According to the study of doping limits (r²SCAN+rVV10, against HSE06's band edges), RbYSe2 (R-3m) has a p-type doping limit above the VBM of -0.36 eV and an n-type doping limit below the CBM of -0.99 eV.

At the the study of doping limits (r²SCAN, against HSE06's band edges) level, Sr3BN3 (P4/mmm) shows a p-type doping limit above the VBM of -0.12 eV and an n-type doping limit below the CBM of -0.57 eV.

According to the study of doping limits (r²SCAN+rVV10, against HSE06's band edges), B2AsP (I-42d) has a p-type doping limit above the VBM of -0.94 eV and an n-type doping limit below the CBM of -0.30 eV.

According to the study of doping limits (r²SCAN+rVV10, against HSE06's band edges), rock-salt calcium monotelluride (Fm-3m) has a p-type doping limit above the VBM of -0.90 eV and an n-type doping limit below the CBM of -1.19 eV.

According to the study of doping limits (r²SCAN, against HSE06's band edges), Cu2ScInO4 (P2/m) has a p-type doping limit above the VBM of -0.27 eV and an n-type doping limit below the CBM of 0.74 eV.

At the the study of doping limits (r²SCAN+rVV10, against HSE06's band edges) level, Zn3Te2Se (P3m1) shows a p-type doping limit above the VBM of -0.69 eV and an n-type doping limit below the CBM of -0.09 eV.

According to the study of doping limits (r²SCAN, against HSE06's band edges), LiCuSe (P4/nmm) has a p-type doping limit above the VBM of -0.74 eV and an n-type doping limit below the CBM of 1.40 eV.

According to the study of doping limits (r²SCAN+rVV10, against HSE06's band edges), InGa2AlAs4 (Pmn21) has a p-type doping limit above the VBM of -0.78 eV and an n-type doping limit below the CBM of -0.33 eV.

According to the study of doping limits (r²SCAN, against HSE06's band edges), 2H-gallium monoarsenide has a p-type doping limit above the VBM of -0.97 eV and an n-type doping limit below the CBM of -0.23 eV.

At the the study of doping limits (r²SCAN, against HSE06's band edges) level, CuGaCl4 (P-42c) shows a p-type doping limit above the VBM of -0.11 eV and an n-type doping limit below the CBM of 2.15 eV.

According to the study of doping limits (r²SCAN, against HSE06's band edges), Rb3AlS3 (C2/m) has a p-type doping limit above the VBM of -0.03 eV and an n-type doping limit below the CBM of 0.17 eV.

According to the study of doping limits (r²SCAN, against HSE06's band edges), CsAu (Fm-3m) has a p-type doping limit above the VBM of 2.21 eV, an n-type doping limit below the CBM of -0.64 eV and a lower of the n-type and p-type doping limits of -0.64 eV.

At the the study of doping limits (r²SCAN, against HSE06's band edges) level, Ta2Pt3Se8 (Pbam) shows a p-type doping limit above the VBM of -0.24 eV and an n-type doping limit below the CBM of -0.53 eV.

According to the study of doping limits (r²SCAN+rVV10, against HSE06's band edges), Na3MgSbS (P4/nmm) has a p-type doping limit above the VBM of 0.42 eV, an n-type doping limit below the CBM of 0.02 eV and a larger of the n-type and p-type doping limits of 0.42 eV.

At the the study of doping limits (r²SCAN, against HSE06's band edges) level, K2ZnO2 (Ibam) shows a p-type doping limit above the VBM of 0.08 eV and an n-type doping limit below the CBM of 0.58 eV.

According to the study of doping limits (r²SCAN+rVV10, against HSE06's band edges), spinel mercury thioindate has a p-type doping limit above the VBM of 1.16 eV and an n-type doping limit below the CBM of -0.56 eV.